Computed values

Rh4SbAs (R-3m, No. 166) was studied in PET-OMAD-S (machine-learned potential), where its bulk elastic modulus equals 187 GPa.

Within PET-OMat-S (machine-learned potential), Ta2AsP (Pc, No. 7) is found to have a bulk elastic modulus of 190 GPa.

Sc3In2N5 (Immm) was studied in PBEsol, where its bulk elastic modulus equals 199 GPa.

Within MEAM (force field), Mn2Fe2Co (C2/m, No. 12) is found to have a bulk elastic modulus of 168 GPa.

Within SevenNet-l3i5+D3(BJ) (machine-learned potential), AlInO3 (R3c) is found to have a bulk elastic modulus of 174 GPa.

Within PBEsol, CsRbNaScF6 (F-43m) is found to have a bulk elastic modulus of 40 GPa.

Si4GeC2Sn (P3m1, No. 156) was studied in PET-MAD-S 1.6 (machine-learned potential), where its bulk elastic modulus equals 106 GPa.

Ga5AlN3As3 (Pm, No. 6) was studied in PET-MAD-S 1.6 (machine-learned potential), where its bulk elastic modulus equals 106 GPa.

Within PET-OMat-S+D3(BJ) (machine-learned potential), LaLu3N4 (Pm-3m, No. 221) is found to have a bulk elastic modulus of 168 GPa.

Within PBE, GaAlAs2 (Cm, No. 8) is found to have a bulk elastic modulus of 64 GPa.

Within MACE-MPA-0 (machine-learned potential), Mg5Zn2O7 (R-3m, No. 166) is found to have a bulk elastic modulus of 155 GPa.

Ge4Se3S (R3m, No. 160) was studied in rVV10, where its bulk elastic modulus equals 38 GPa.